[r2SCAN+rVV10] Fm-3m Al(100) on I4/mmm Gd2BiO2(001), fit 4: work of separation = 2.39 J/m², shortest distance across = 3.36 Å, contact potential = 0.250 eV